| compound | system | theory | remark | result |
|---|---|---|---|---|
| O2 interstitial in amorphous Ga2O3 | site: beside a void, form at q = 0: triplet O2, metal bonds: none on either O | DD-PBE0 | a learned potential made the glass; not checked against measurements, and a related check on crystals missed; one site in one model | effective correlation energy U 0.40 eV |
| near-interface H interstitial in SiO2/Si(110) | 1.5 Å into the Si from interface 1, bonded to 2 Si at charge +1, bonded to 1 Si at charge -1 | HISS | one site in one model; its depth differs with its charge; the same calculation in HSE06 missed its lab check | effective correlation energy U (charge 0) -0.46 eV |
| O_i defect in amorphous In-Ga oxide, cation ratio In:Ga = 1:2 | site whose relaxed q = 0 state is a peroxy group, bonds in Å: first O to Ga 1.93 and In 2.58, second O to In 2.09 and 2.22 | DD-PBE0 | a learned potential made the glass; not checked against measurements, and a related check on crystals missed; a single hole may be bound too weakly; one site in one model | effective correlation energy U -1.07 eV |
| interstitial H near the interface of GeO2 on Ge(001) | 4.2 Å into the Ge from interface 1, bonded to 2 Ge at charge +1, bonded to 1 Ge at charge -1 | r2SCAN | one site in one model; its rebonding leaves an atom further out short of a bond; the same calculation in HSE06 missed its lab check | effective correlation energy U (charge 0) 0.08 eV |
| single O2 molecule in an interstitial position in amorphous 1:1 Ga-Zn oxide | next to a void, where at charge 0 it settles as molecular O2 in the triplet state, one O lacking metal bonds and the other forming a 2.39 Å bond to Zn | HSE06 | a learned potential made the glass; not checked against measurements, and a related check on crystals missed; one site in one model | effective correlation energy U -0.24 eV |
| interstitial O near the a-HfO2/a-InGaZn4O7 interface | distance to interface 1 = 1.2 Å, in a-HfO2, CN(O) = 2 at q = +2, CN(Hf) = 2 and CN(Zn) = 1 at q = -2 | HSE06 | one site in one model; the defect moves or rebonds away from this site; its depth differs with its charge; this method missed its lab check | effective correlation energy U (charge +1) -1.23 eV |
| O_i in a-In-Ga-Zn-O (In:Ga:Zn = 3:2:1) | peroxide site, distances for charge 0: r(In–O_a) = 2.10, 2.12 Å, r(Zn–O_b) = 2.18 Å, r(In–O_b) = 2.21 Å | HSE06 (relaxed in HSE06) | a learned potential made the glass; not checked against measurements, and a related check on crystals missed; one site in one model; a lower form of another sort isn't counted | effective correlation energy U -0.87 eV |
| an interstitial O2 molecule in amorphous In-Ga-Zn oxide (In:Ga:Zn = 1:3:6) | at a site beside a void where it rests at charge 0 as a triplet O2 molecule, with O bonded to no metal, and O bonded to no metal | HISS | a learned potential made the glass; not checked against measurements, and a related check on crystals missed; one site in one model | effective correlation energy U 0.13 eV |
| O_i defect in amorphous In-Zn oxide, cation ratio In:Zn = 1:3 | at a site where it rests at charge 0 as a peroxide ion, with O bonded to Zn at 2.06 Å, Zn at 2.06 Å, In at 2.40 Å, and O bonded to Zn at 1.96 Å, Zn at 2.16 Å, Zn at 2.24 Å | HISS | a learned potential made the glass; not checked against measurements, and a related check on crystals missed; a single hole may be bound too weakly; one site in one model; includes a lasting rearrangement of the glass; a lower form of another sort isn't counted | effective correlation energy U -2.11 eV |
| Si vacancy near the interface of coherently strained Si0.5Ge0.5 on a Si(001) substrate | 2.0 Å into the Si from interface 1, at a site bonded to 4 Si | r2SCAN | one site in one model; a nearby site is lower; a lower state of another sort isn't counted; the same calculation in HSE06 missed its lab check | effective correlation energy U (charge +1) 0.12 eV; effective correlation energy U (charge 0) 0.38 eV; effective correlation energy U (charge -1) -0.03 eV |
| O-site N dopant in a-InGaZnO4 (3 K/ps quench) | parent site O, CN = 3: Ga (1.87 Å), Zn (2.06 Å), In (2.12 Å) | r2SCAN | a learned potential made the glass; not checked against measurements, and a related check on crystals missed; a single hole may be bound too weakly; one site in one model | effective correlation energy U -0.03 eV |
| near-interface H interstitial in Al2O3/Si(001) | 0.2 Å into the Si from interface 2, the lower (001) face of Si against Al2O3, bonded to 1 O at charge +1, bonded to 1 Si at charge -1 | TASK | one site in one model; not converged with the cell's size; its depth differs with its charge; the same calculation in HSE06 missed its lab check | effective correlation energy U (charge 0) -0.79 eV |